Simulation summary

- amorphous Ga₂O₃ (a-Ga₂O₃), Ga atom (bonded to 5 O; 3.70 Å from the defect) at an O vacancy holding two H (charge +2; as one H on metal and a hydroxyl; the missing O was bonded to 3 Ga; nearest metals Ga at 1.8 Å, Ga at 1.9 Å, Ga at 2.3 Å, Ga at 3.0 Å and Ga at 3.7 Å): DFT (r2SCAN) (remark: not checked against measurements; a learned potential made the glass; without the cell's charged background, about 0.2 eV higher per unit of positive charge; with the core hole its sign may differ) Ga 1s binding energy shift without final-state effects, relative to the Ga average in the defect-free film -0.05 eV, Ga 1s binding energy shift in the initial-state approximation, relative to the same atom without the defect 0.06 eV
- In-Ga-O in the amorphous phase (In:Ga at. ratio 1:5), Ga atom (bonded to 4 O; 3.67 Å from the defect) at an O vacancy (charge 0; the missing O was bonded to 1 In and 2 Ga; nearest metals In at 1.8 Å, Ga at 1.8 Å, Ga at 3.0 Å, Ga at 3.1 Å and Ga at 3.5 Å): DFT (r2SCAN) (remark: not checked against measurements; a learned potential made the glass; with the core hole its sign may differ) Ga 1s binding energy shift without final-state effects, relative to the Ga average in the defect-free film -0.09 eV, Ga 1s binding energy shift in the initial-state approximation, relative to the same atom without the defect -0.45 eV
- Ga-Zn-O in the amorphous phase (Ga:Zn at. ratio 5:1), Ga atom (bonded to 4 O; 3.51 Å from the defect) at an O vacancy (charge 0; the missing O was bonded to 3 Ga; nearest metals Ga at 1.4 Å, Ga at 1.6 Å, Ga at 2.0 Å, Ga at 2.8 Å and Zn at 3.1 Å): DFT (r2SCAN) (remark: not checked against measurements; a learned potential made the glass; with the core hole its sign may differ) Ga 1s binding energy shift without final-state effects, relative to the Ga average in the defect-free film -0.29 eV, Ga 1s binding energy shift in the initial-state approximation, relative to the same atom without the defect -0.07 eV
- a-InGaZnO (In:Ga:Zn = 2:3:1), Ga atom (bonded to 4 O; 2.97 Å from the defect) at interstitial H (charge +1; as a hydroxyl; nearest metals Ga at 2.4 Å, In at 2.5 Å, Ga at 2.5 Å, Ga at 2.8 Å and Ga at 3.0 Å): DFT (r2SCAN) (remark: not checked against measurements; a learned potential made the glass; includes a lasting rearrangement of the glass; without the cell's charged background, about 0.2 eV higher per unit of positive charge; with the core hole its sign may differ) Ga 1s binding energy shift without final-state effects, relative to the Ga average in the defect-free film -0.40 eV, Ga 1s binding energy shift in the initial-state approximation, relative to the same atom without the defect 0.01 eV